DFT results

## rhombohedral MgCdZn2Te4 [R3m]
r2SCAN+D3(BJ) results
electron effective mass: 0.13 m₀

## tetragonal Zn2PbGeP4 [I-4]
AK13 results
electron effective mass: 0.26 m₀